Calculated properties

Cd4SSe2Te [P3m1], P3m1 atomic arrangement with 10% mixed pairs / Stillinger-Weber (force field) / energy relative to the P3m1 ordering with 40% unlike pairs: -0.035 meV atom⁻¹
HfO4Ti [P21/m], -1.2% (010) biaxial strain / PBE / calculated smallest direct gap: 3.467 eV
TiNbCuAl5 [P4/mmm], +1% biaxial strain in the (001) plane / PBEsol / density of states N(E) averaged over approximately E_F ± 0.2 eV: 0.773 states/eV per atom / E_strain: 2.478 meV atom⁻¹ / average in-plane stress (σ_xx + σ_yy)/2 (tensile > 0): 2.638 GPa
Na4RuIrO6 [C2], at 2 GPa / vdW-DF-cx / magnetization M: 0.25 Bohr magnetons per atom